We ran PBEsol ΔSCF on r2SCAN+rVV10 geometries on a surface O atom (bonded to Hf, and to Al of the adsorbate; 0.7 Å above the adsorbate-free surface's top heavy atom) beside reacted AlCl3 (split into AlCl2 (on Hf and O) and Cl (on Hf)) on bare monoclinic-phase HfO2 (001) substrate (coverage 0.95 × 10¹⁴ cm⁻²) (remark: its lab check passed, but had no case like this; the surface is metastable, as it has a lower form; other products may be lower) and found that its O 1s BE (vs. E_vac of the adsorbate-free surface, one-point calibration to experiment) is 535.51 eV and its oxygen 1s core-electron binding energy shift (ΔCEBE) from the same level in the substrate is -0.67 eV. When the aluminum–yttrium complex (AlZr–YHf) in ordered Hf0.5Zr0.5O2 (space group Pc, no. 7) (polar orthorhombic phase, Hf and Zr in alternate (001) planes, charge -1, spin 1/2, about C1 symmetry, nucleus: O with 2 Zr at 2.02 to 2.26 Å and 1 Hf at 2.14 Å, 2.59 Å from the atom with the most spin) is calculated with PBEsol on HSE06 geometries (remark: this charge is never the stable one), the ¹⁷O A_iso is -9.87 MHz, the electron–nuclear dipolar coupling constant T for ¹⁷O (A∥ = A_iso + 2T) is -18.1 MHz, the ¹⁷O nuclear quadrupole coupling e²Qq/h is 1.67 MHz and the site spin magnetisation (Voronoi-cell integration) is 0.115 electrons.